Simulation summary

Q: What does r2SCAN+U+rVV10 give for Ni7(PO4)6 (P-1) (remark: the magnetic order is undecided)?
A: The net magnetic moment is 0.3 μB/atom.

Q: What does r2SCAN give for Ca5Al2Si3O14 (P1)?
A: The net magnetic moment is 0.0 μB/atom.

Task: estimate the HSE06 result for AgCuGa2Te2Se2 (C2).
Answer: calculated band gap 1.2 eV

Q: What does r2SCAN+rVV10 give for the (130) surface of Hf2ZrN4 (Cmcm)?
A: The surface energy is 2.0 J/m2.

Task: estimate the r2SCAN result for a HfNbO4(3 1 0) slab (I4_1md).
Answer: surface energy 1.2 J/m2

Q: What does HSE06 give for Ho(TeO3)Cl (Pnma)?
A: The bulk modulus in HSE06 is 41 GPa, the shear modulus in HSE06 is 21 GPa and the Young's modulus in HSE06 is 54 GPa.

Task: estimate the r2SCAN result for NaCuHfSe3 (Pnma).
Answer: formation energy -1.2 eV/atom

Task: estimate the r2SCAN result for Ti3C2H (R3m).
Answer: volume 10 Å³/atom